A defect pair of In on the Hf site and Nb on the Hf site (In_Hf–Nb_Hf) in monoclinic HfO2 [P21/c, monoclinic] (charge +1, spin 1/2, about C1 symmetry, nucleus: Hf with 7 O at 2.04 to 2.20 Å, 2.14 Å from the atom with the most spin) was studied in r2SCAN on HSE06 geometries (remark: the isotropic part lacks core polarization), where its ¹⁷⁷Hf Fermi contact hyperfine interaction equals -17.8 MHz and its ¹⁷⁷Hf anisotropic hyperfine parameter b (A∥ = a + 2b) equals -0.67 MHz.